Calculations on Mo3SnS8 (Pmm2) with GFN1-xTB (tight binding) (remark: doubtful: it relaxed to a cell whose proportions differ from the given one's by over 8%) yield a compression modulus of 52 GPa.